Computed values

hybrid DFT (HSE06) run on C_i near SiO2 on polar-face 4H-SiC (model 3), 3.6 Å into the 4H-SiC from interface 2, the C face, (000-1), of 4H-SiC against SiO2, bonded to 1 C + 3 Si at charge +2, bonded to 1 C + 3 Si at charge -2 (remark: one site in one model; includes a wider rearrangement of the stack; its depth differs with its charge; this method missed its lab check) finished: defect level (0/-1) above E_V of 4H-SiC = 1.64 eV, ε(0/-1) relative to the conduction band minimum of 4H-SiC, measured downward = 1.49 eV, thermodynamic transition level ε(0/-1) relative to the valence band maximum of amorphous SiO2 = 4.33 eV, trap depth below the conduction band of amorphous SiO2, 0/-1 transition = 3.14 eV